Within HISS, an O vacancy near the interface of amorphous Y2O3 on amorphous SiO2 (5.6 Å into the amorphous SiO2 from interface 1, at a site bonded to 2 Si) (remark: one site in one model; a metastable level in HSE06; includes a wider rearrangement of the stack; the same calculation in HSE06 missed its lab check) is found to have a +1/0 trap level above the valence band edge of amorphous Y$_2$O$_3$ of 1.10 eV.